Simulation summary

formula, space group, case, theory, remark, surface energy [J m-2]
C1 Sn1 Y2 (112̄0) surface, R3̄m, slab thickness = 3.6 Å, DFT-HSE06, doubtful: it includes the strain energy of another functional's geometry, 1.08
Au6 Ca2 Sb1 (101̄0) surface, P3̄m1, slab thickness = 22.0 Å, r2SCAN+rVV10, doubtful: it includes the strain energy of another functional's geometry, 1.07
K2 Mg2 O7 Si2 (101̄0) surface, P3̄1m, slab thickness = 13.2 Å, r2SCAN+rVV10, -, 1.00
germanium carbide (GeC), P6̄m2, "(112̄0) facet, slab thickness = 8.0 Å", r2SCAN+D3(BJ), -, 2.18
C4 Hf2 Si1 Zr1 (112̄0) surface, P3m1, slab thickness = 7.0 Å, HSE12s, doubtful: it includes the strain energy of another functional's geometry, 1.77
tetragonal cesium strontium chloride (100) surface, -, slab thickness = 7.8 Å, BLYP, -, 0.22
Ni1 Ti2 (101) surface, I4/mcm, slab thickness = 13.2 Å, SevenNet-0 (machine-learned potential), -, 1.75
Al1 Ir2 Sr1 Ta1 (100) surface, I4̄m2, slab thickness = 8.4 Å, PET-OMat-S (machine-learned potential), -, 1.39
Co4 Cu1 Ga5 (110) surface, P4/mmm, slab thickness = 6.0 Å, DFT-HSE06, doubtful: it includes the strain energy of another functional's geometry, 0.71
Fe1 Pt1 Ti2 (110) surface, P4/mmm, slab thickness = 4.0 Å, DFT-r2SCAN, -, 2.13
IrCo4Al5, P4/mmm, "(110) surface, 8.1 Å film", vdW-DF3-opt1, doubtful: it includes the strain energy of another functional's geometry, 2.37
zinc molybdate (ZnMoO₄), P2/c, "(110) facet, slab thickness = 3.6 Å", DFT (LDA), doubtful: it includes the strain energy of another functional's geometry, 0.92